Computed values

LDA predicts that hexagonal BeRbSb (P6_3/mmc, #194) (remark: doubtful) has an electron band mass of 0.35 mₑ.
HLE17 predicts that trigonal Zn4CdMgSe6 (P3m1, #156) has an electron band mass of 0.17 mₑ.
PBEsol gives orthorhombic KCO2H (Cmcm, #63) (+2% (100) biaxial strain) an electron band mass of 1.85 mₑ.
r2SCAN predicts that monoclinic Al8Ga2P4Sb5As (C2, #5) (+2% (001) biaxial strain) has an electron band mass of 0.21 mₑ.
LDA predicts that tetragonal ZrSnO3 (P4mm, #99) has an electron band mass of 0.35 mₑ.
rVV10 gives monoclinic C8H4P2 (P2_1/c, #14) (remark: doubtful: it relaxed to a cell whose proportions differ from the given one's by over 8%) an electron band mass of 1.44 mₑ.
WC predicts that monoclinic Sn2SrRb2S4 (C2/m, #12) (-1% (001) biaxial strain) has an electron band mass of 0.39 mₑ.
PBEsol predicts that trigonal Al3GaB2N6 (P3m1, #156) (at 5 GPa) (remark: doubtful) has an electron band mass of 0.70 mₑ.
HSE06+D3 gives monoclinic monofluorosilane (P2_1/c, #14) an electron band mass of 1.23 mₑ.
rVV10 gives triclinic C3H5N9 (P-1, #2) ((001) biaxial strain, ε∥ = +2%, ε⊥ = 0) an electron band mass of 2.63 mₑ.
PBEsol predicts that rhombohedral AlIn4P4As (R3m, #160) has an electron band mass of 0.05 mₑ.
HSE06 gives monoclinic In2TlRbCl4 (P2/m, #10) (remark: doubtful) an electron band mass of 0.38 mₑ.
r2SCAN predicts that MgHg2Zn2Se5 (I-4m2) has an electron band mass of 0.09 mₑ.
vdW-DF-C09 predicts that tetragonal GaAl4N5 (I-4m2, #119) has an electron band mass of 0.38 mₑ.
LDA predicts that tetragonal carbon dioxide (P4_2/mnm, #136) (at 8 GPa) has an electron band mass of 1.39 mₑ.
PBEsol predicts that monoclinic AuRbH2S2 (Pm, #6) has an electron band mass of 0.23 mₑ.